DFT results

At the rev-vdW-DF2 level, CH3O* → HCHO* + H* on the Si-terminated NiSi2(111) surface (remark: this method missed its lab check; the barrier may be too low, as DFT didn't follow the whole path) shows an ETS − EIS, with the adsorbed reactant as initial state of 1.81 eV.

At the optB88-vdW//rev-vdW-DF2 level, the reaction cyclo[C(CH2CH3)(SiH2)CHCHCHCH]* → (EtCp)* + SiH2* on Ni/Si-terminated NiSi(010) (axes b < a < c) (remark: the same calculation in rev-vdW-DF2 missed its lab check) shows an ETS − EIS, with the adsorbed reactant as initial state of 0.78 eV.

At the r2SCAN on HSE06 geometries level, Hf_Si in β-Si3N4 (charge -1, spin 1/2, about Cs symmetry, nucleus: Si with 4 N at 1.65 to 1.75 Å, 3.06 Å from the atom with the most spin, mean of 2 alike) shows a net spin within the atom's Voronoi cell of 0.015 electrons.

According to DFT (r2SCAN), a Ga atom (bonded to 4 O; 3.09 Å from the defect) at an O vacancy (charge +2; the missing O was bonded to 3 In and 1 Zn; nearest metals Zn at 2.1 Å, In at 2.2 Å, In at 2.8 Å, In at 2.9 Å and Ga at 3.1 Å) in a-InGaZnO (In:Ga:Zn = 2:1:1) (remark: such values missed their lab check; a learned potential made the glass; includes a lasting rearrangement of the glass) has a NQCC C_Q for Ga-71 of 14.0 MHz and an electric-field-gradient (EFG) asymmetry η of 0.71.

At the B3LYP-D4/C-PCM level, the second transition state for H3PO4-assisted hydrolysis of the Si–O bond in the SiO2 cluster model Si(OSiH3)2F-OSiH3 in aqueous solution (3 further explicit waters, etchant at 1 mol/L, associative path; at this point: H transfer) shows a silicon–oxygen separation along the bond to the leaving group of 1.658 angstrom and an imaginary frequency (absolute value) of 573 cm⁻¹.

At the r2SCAN ΔSCF on r2SCAN+rVV10 geometries level, an N atom (bonded to H and 2 C) of intact adsorbed imidazole on 0.25 ML O(hcp)/Ru(0001)-(2×2) (areal coverage of 0.99 per square nanometer) (remark: not checked against measurements) shows an initial-state part of the N 1s shift (relative to N bonded to H and 2 C in gaseous imidazole, after adding the adsorbate-free surface's work function) of 1.92 eV.

At the DFT (PBEsol) level, wurtzite GaN alloyed with Ca and Ti at 16.7% and 16.7% of the cation sites, respectively ((0001) film, 0% biaxial strain, one Ga32Ca8Ti8N48 SQS, single-domain) (remark: not checked against measurements) shows an elastic constant C11 of 249 GPa, an elastic constant C12 of 123 GPa, an elastic constant C13 of 106 GPa, an elastic constant C33 of 228 GPa and an elastic constant C44 of 64 GPa.

According to a collision-limit estimate on ωB97M(2)//PBE0-D3(BJ), the gas-phase reaction WCl4(OiPr)2 → WCl3(OiPr)2 + Cl (remark: not checked against measurements; the functionals disagree widely) has an upper limit of log10 k∞ (k∞ in s⁻¹) at 200 °C of -10.7, an upper limit of log10 k∞ (k∞ in s⁻¹) at 300 °C of -5.7 and an upper limit of log10 k∞ (k∞ in s⁻¹) at 400 °C of -2.2.

At the RPBE level, a regular Hf-O bond near the interface of amorphous HfO2 on monolayer MoS2 (2.1 Å into the amorphous HfO2 from interface 1, total charge 0, reaction: Hf-O + H2 → Hf-H + H-O) (remark: one path at one site in one model; not checked against measurements) shows an EIS relative to neutral site + H2(g) of 0.94 eV, an ETS relative to neutral site + H2(g) of 1.47 eV and a final-state energy, EFS, with the bare neutral site and H2 in the gas phase as the energy zero of 1.36 eV.

At the DFT (PBEsol) level, perovskite SrTiO3 with 1 Ga and 1 Ta both substituting for Ti per 8 formula units (lowest arrangement found, stress-free, space group R3, pseudocubic axes a ≤ b ≤ c, single domain at 0 K and fixed strain) (remark: the same calculation in r2SCAN+rVV10 missed its lab check; functionals disagree over twofold along one direction; functionals disagree on whether it's polar; the cell is polar, so this may be a frozen ferroelectric's response; omits the quantum motion that keeps real SrTiO3 non-polar) shows a Tr(ε_static)/3 of 155, a total (electronic + ionic) dielectric constant along a of 155, a zero-frequency dielectric constant for E ∥ b of 155 and a c-axis static dielectric constant of 155.

According to RPBE//rev-vdW-DF2, the reaction RhCp(CO)2* + O* → Rh(cyclo[CCHCHCHCH])(CO)2* + OH* on Rh(111) (remark: this method puts whole depositions too far uphill; a ligand is bound by another atom than usual) has a reaction energy with each species adsorbed separately of 0.18 eV.

At the CCSD(T)//ωB97X-D3(BJ) level, the gas-phase dissociative ionization e⁻ + GaMe(iBu) → Ga(iBu)⁺ + CH3 + 2 e⁻ (remark: not checked against measurements) shows a thermochemical threshold at 0 K of 8.73 eV.